DFT results

1. formation of [CHF₂CF₂O]⁻ together with rearranged [CF₃CH₂]⁺ by electron impact on CF₃CH₂OCF₂CHF₂(g), parent molecule: 1,1,2,2-tetrafluoroethyl 2,2,2-trifluoroethyl ether: PBE0-D3(BJ)//ωB97X-D3(BJ) (remark: not checked against measurements) thermodynamic threshold (T = 0 K) 8.57 eV